Simulation summary

1. orthorhombic CsGdNiO3 (space group Cmcm): r2SCAN+U Ni–O nearest-neighbor distance 1.92 angstrom, Gd–O nearest-neighbor distance 2.32 angstrom, Cs–O nearest-neighbor distance 3.18 angstrom
2. tetragonal AlIn2Mg (space group P4mm): r2SCAN Mg–Al nearest-neighbor distance 2.97 angstrom, In–Al nearest-neighbor distance 3.07 angstrom, Mg–In nearest-neighbor distance 3.16 angstrom
3. monoclinic La2NpO6 (space group C2/m): r2SCAN Np–O nearest-neighbor distance 1.93 angstrom, La–O nearest-neighbor distance 2.35 angstrom
4. monoclinic N3Zr4 (space group C2/m): r2SCAN Zr–N nearest-neighbor distance 2.25 angstrom